According to harmonic transition-state theory on optB88-vdW//rev-vdW-DF2, the step Ru(acac)2(CO)2* → Ru(acac)(CO)2* + acac* on an Ru(0001) slab carrying 5.0 preadsorbed O per nm² (1.59 nm² cell, acac: acetylacetonate) (remark: the same calculation in rev-vdW-DF2 missed its lab check on clean surfaces' barriers; a lower path may have been missed; any barrier to entering the layer is left out; DFT didn't follow the whole path; may be too fast, as any rise to the separated fragments isn't counted) has a log10 of the probability of reaction per impinging gas molecule at 300 °C, provided the layer does not block it of 0.0. According to harmonic transition-state theory on RPBE//rev-vdW-DF2, the reaction MoO2Br2* → MoO2Br* + Br* on Si-terminated Mo3Si(110) precovered with 5.9 I per nm² (1.35 nm² cell) (remark: the barrier may be far too high, as the path may not begin at the reactant's lowest pose; the layer rearranges into a higher form than its reference, and a lower one may exist; only an estimate, as no saddle converged; may be too fast, as any rise to the separated fragments isn't counted) has a log10 of the probability of reaction per impinging gas molecule at 300 °C, provided the layer does not block it of -25.9. According to harmonic transition-state theory on rev-vdW-DF2, the reaction Co(EtCp)2* → Co(EtCp)* + (EtCp)* on Si-terminated CoSi2(111) precovered with 8.1 H per nm² (1.49 nm² cell) (remark: this method missed its lab check on clean surfaces' barriers; the layer has a lower arrangement that the search missed; any barrier to entering the layer is left out; the saddle is mainly another motion than the bond's breaking; may be too fast, as any rise to the separated fragments isn't counted) has a log10 of the probability of reaction per impinging gas molecule at 300 °C, provided the layer does not block it of -6.8. According to harmonic transition-state theory on rev-vdW-DF2, CH3CH2OH* → CH3CH2O* + H* on Mo(110) already carrying 1.7 × 10¹⁴ C6H6/cm² (1.75 nm² surface supercell) (remark: this method missed its lab check on clean surfaces' barriers; any barrier to entering the layer is left out) has a log10 of the probability of reaction per impinging gas molecule at 300 °C, provided the layer does not block it of 0.0. At the harmonic transition-state theory on RPBE//rev-vdW-DF2 level, the reaction IrH(CO)4* → Ir(CO)4* + H* on Ir(111) precovered with 5.8 CO per nm² (1.03 nm² cell) (remark: the layer rearranges into a higher form than its reference, and a lower one may exist; only an estimate, as no saddle converged; may be too fast, as any rise to the separated fragments isn't counted) shows a log10 of the probability of reaction per impinging gas molecule at 300 °C, provided the layer does not block it of -8.6. At the harmonic transition-state theory on r2SCAN+rVV10//rev-vdW-DF2 level, the reaction Ni(CH2CHCH2)2* → Ni(CH2CHCH2)(CH2CHCH)* + H* on Ni-terminated δ-Ni2Si(100) (axes b < a < c) precovered with 2.9 N(CH3)2 per nm² (1.05 nm² cell) (remark: the same calculation in rev-vdW-DF2 missed its lab check on clean surfaces' barriers; the layer rearranges into a higher form than its reference, and a lower one may exist; may be too fast, as any rise to the separated fragments isn't counted) shows a log10 of the probability of reaction per impinging gas molecule at 300 °C, provided the layer does not block it of 0.0. According to harmonic transition-state theory on RPBE//rev-vdW-DF2, the transfer of one chlorine atom from RhCl3* to the surface, leaving RhCl2*, on RhAl(110) (Al/Rh-terminated, 7.9 preadsorbed CH3/nm²) (1.01 nm² surface supercell) (remark: any barrier to entering the layer is left out; may be too fast, as any rise to the separated fragments isn't counted) has a log10 of the probability of reaction per impinging gas molecule at 300 °C, provided the layer does not block it of -15.3. According to harmonic transition-state theory on r2SCAN+rVV10//rev-vdW-DF2, the reaction Ni(dmap)2* → Ni(dmap)* + dmap* on Ni/Si-terminated NiSi(111) precovered with 10.4 O per nm² (1.54 nm² cell, dmap: 1-dimethylamino-2-propoxide) (remark: the same calculation in rev-vdW-DF2 missed its lab check on clean surfaces' barriers; the layer has a lower arrangement that the search missed; the barrier may be far too high, as the path may not begin at the reactant's lowest pose; the surface itself rearranges; counts from the reactant's rearranged layer; the top may be too high, as its layer is in a higher form than the reactant's; may include a further rebuilding of the surface; a lower path may have been missed; any barrier to entering the layer is left out) has a log10 of the probability of reaction per impinging gas molecule at 300 °C, provided the layer does not block it of 0.0.